At the r2SCAN shifted to the HSE06 gap level, zircon-type ScAsO4 (I41/amd) shows a refractive index at 589 nm (across c) of 1.88 and a refractive index at 589 nm (along c) of 2.00. At the r2SCAN shifted to the HSE06 gap level, aktashite (Cu6Hg3As4S12) shows a refractive index at 589 nm (across c) of 3.53 and a refractive index at 589 nm (along c) of 3.48. At the r2SCAN+rVV10 shifted to the HSE06 gap level, Cu(HSeO3)2·2H2O (No. 14) shows a refractive index at 589 nm (along b) of 1.72, a refractive index at 589 nm (along a) of 1.76 and a refractive index at 589 nm (perpendicular to the ab plane) of 1.83. According to r2SCAN shifted to the HSE06 gap + SOC, Sr2Bi2O2S3 (No. 12) has a refractive index at 589 nm (at 3° from c) of 2.37, a refractive index at 589 nm (nearly perpendicular to the bc plane) of 3.65 and a refractive index at 589 nm (along b) of 3.86. At the r2SCAN+U shifted to the HSE06 gap level, ZnCrP2O7 (No. 2) shows a refractive index at 589 nm (at 10° from c) of 1.69, a refractive index at 589 nm (at 42° from b) of 1.72 and a refractive index at 589 nm (at 41° from a) of 1.73. According to r2SCAN+U shifted to the HSE06 gap, Ba8V7O22 (C2/m) has a refractive index at 589 nm (at 21° from a) of 2.14, a refractive index at 589 nm (at 31° from c) of 2.53 and a refractive index at 589 nm (along b) of 3.29. At the r2SCAN+U shifted to the HSE06 gap level, Rb7GdFe6O2(PO4)8 (No. 2) shows a refractive index at 589 nm (at 46° from c) of 1.71, a refractive index at 589 nm (at 55° from b) of 1.73 and a refractive index at 589 nm (at 45° from a) of 1.76. According to r2SCAN shifted to the HSE06 gap, MgSO4 (Pnma) has a refractive index at 589 nm (along a) of 1.59, a refractive index at 589 nm (along b) of 1.61 and a refractive index at 589 nm (along c) of 1.60. In experiments on MgSO4 (orthorhombic, Cmcm), the refractive index is 1.56 (at 589 nm, single value). In experiments on MgSO4 (rhombic), the refractive index is 1.56 (at 589 nm). At the r2SCAN shifted to the HSE06 gap level, Sr6Ir5O15 (R32) shows a refractive index at 589 nm (across c) of 2.13 and a refractive index at 589 nm (along c) of 8.78. According to r2SCAN shifted to the HSE06 gap, Nd(OH)Se (No. 11) has a refractive index at 589 nm (perpendicular to the ab plane) of 2.20, a refractive index at 589 nm (along b) of 2.25 and a refractive index at 589 nm (along a) of 2.54. At the r2SCAN+rVV10 shifted to the HSE06 gap level, the calcium manganese antimonide CaMn2Sb2 (No. 164) shows a refractive index at 589 nm (across c) of 3.76 and a refractive index at 589 nm (along c) of 4.10. At the r2SCAN shifted to the HSE06 gap level, CuTaF6 (R-3) shows a refractive index at 589 nm (across c) of 1.96 and a refractive index at 589 nm (along c) of 2.06. According to r2SCAN shifted to the HSE06 gap, the strontium gallium sulfide SrGa2S4 (No. 70) has a refractive index at 589 nm (along a) of 2.35, a refractive index at 589 nm (along b) of 2.27 and a refractive index at 589 nm (along c) of 2.21. According to r2SCAN+rVV10 shifted to the HSE06 gap, C8H16MnN8O6 (No. 14) has a refractive index at 589 nm (at 50° from a) of 1.47, a refractive index at 589 nm (along b) of 1.76 and a refractive index at 589 nm (at 31° from c) of 1.82. At the r2SCAN shifted to the HSE06 gap level, Tb2Cu(SO4)2(TeO3)2 (No. 2) shows a refractive index at 589 nm (at 34° from c) of 1.74, a refractive index at 589 nm (at 56° from b) of 1.81 and a refractive index at 589 nm (at 9° from a) of 1.83. According to r2SCAN+rVV10 shifted to the HSE06 gap, Ba5OSe4 (No. 79) has a refractive index at 589 nm (across c) of 2.28 and a refractive index at 589 nm (along c) of 2.29. At the r2SCAN+U shifted to the HSE06 gap level, V2MoSiO6 (No. 1) shows a refractive index at 589 nm (at 47° from a) of 2.41, a refractive index at 589 nm (at 28° from c) of 2.60 and a refractive index at 589 nm (at 28° from b) of 3.01. At the r2SCAN+rVV10 shifted to the HSE06 gap level, C9H16O4 (P-1) shows a refractive index at 589 nm (at 47° from a) of 1.55, a refractive index at 589 nm (at 47° from b) of 1.61 and a refractive index at 589 nm (at 37° from c) of 1.64. According to r2SCAN+rVV10 shifted to the HSE06 gap, C26H16N6 (No. 2) has a refractive index at 589 nm (at 34° from b) of 1.56, a refractive index at 589 nm (at 36° from c) of 1.97 and a refractive index at 589 nm (at 43° from a) of 2.12. According to r2SCAN+rVV10 shifted to the HSE06 gap, FrZnCmSe3 (No. 63) has a refractive index at 589 nm (along a) of 2.53, a refractive index at 589 nm (along b) of 2.38 and a refractive index at 589 nm (along c) of 2.54. According to r2SCAN shifted to the HSE06 gap, RbAlBP2O8(OH) (P21/c) has a refractive index at 589 nm (along b) of 1.56, a refractive index at 589 nm (at 49° from a) of 1.56 and a refractive index at 589 nm (at 35° from c) of 1.57. According to r2SCAN shifted to the HSE06 gap, LiAl(SeO4)2 (No. 12) has a refractive index at 589 nm (at 14° from a) of 1.74, a refractive index at 589 nm (along b) of 1.74 and a refractive index at 589 nm (at 16° from c) of 1.77. According to r2SCAN shifted to the HSE06 gap + SOC, Pb(OH)Cl (No. 62) has a refractive index at 589 nm (along a) of 2.12, a refractive index at 589 nm (along b) of 2.18 and a refractive index at 589 nm (along c) of 2.19. According to r2SCAN shifted to the HSE06 gap, Ba3SrIrO6 (R-3c) has a refractive index at 589 nm (across c) of 1.84 and a refractive index at 589 nm (along c) of 1.98. At the r2SCAN shifted to the HSE06 gap level, the Hf-Ru-Pd-Bi compound Hf2RuPdBi2 (No. 122) shows a refractive index at 589 nm (across c) of 5.12 and a refractive index at 589 nm (along c) of 5.29. At the r2SCAN shifted to the HSE06 gap level, the barium lanthanum tantalum oxide Ba3LaTa3O12 (No. 160) shows a refractive index at 589 nm (across c) of 2.18 and a refractive index at 589 nm (along c) of 2.12. As measured, Ba3LaTa3O12 (phase not stated) has a refractive index of 2.021 (at 589 nm, least principal value). According to r2SCAN shifted to the HSE06 gap, the barium copper thorium sulfide Ba2Cu2ThS5 (No. 12) has a refractive index at 589 nm (at 13° from a) of 2.57, a refractive index at 589 nm (along b) of 2.74 and a refractive index at 589 nm (at 12° from c) of 2.74. According to r2SCAN+rVV10 shifted to the HSE06 gap, Cs2AgCdCl5 (Cmc21) has a refractive index at 589 nm (along a) of 1.76, a refractive index at 589 nm (along b) of 1.75 and a refractive index at 589 nm (along c) of 1.74. According to r2SCAN+rVV10 shifted to the HSE06 gap, the cesium actinium bismuth selenide Cs3AcBi2Se6 (No. 12) has a refractive index at 589 nm (perpendicular to the ab plane) of 2.78, a refractive index at 589 nm (along b) of 3.03 and a refractive index at 589 nm (along a) of 3.03. According to r2SCAN+rVV10 shifted to the HSE06 gap, Rb2IBr8 (No. 2) has a refractive index at 589 nm (at 25° from c) of 1.06, a refractive index at 589 nm (at 30° from a) of 1.89 and a refractive index at 589 nm (at 12° from b) of 3.38. According to r2SCAN shifted to the HSE06 gap, the gallium oxide Ga2O3 (No. 160) has a refractive index at 589 nm (across c) of 1.96 and a refractive index at 589 nm (along c) of 1.91. In the lab, Ga2O3 (C2/m) shows a refractive index of 1.93 and a refractive index of 1.92 (at 589 nm). According to r2SCAN shifted to the HSE06 gap, LiBiF4 (I41/a) has a refractive index at 589 nm (across c) of 1.70 and a refractive index at 589 nm (along c) of 1.72.